Calculated properties

reduced-density amorphous InGaZnO4 (ρ = 5.24 g cm⁻³), O atom (bonded to 1 In, 1 Ga and 1 Zn at 1.84 to 2.09 Å), quenched, defect-free, sample ID 5 by LAK on r2SCAN geometries (remark: such values missed their lab check; a learned potential made the glass) -> NQCC C_Q for ¹⁷O 3.45 MHz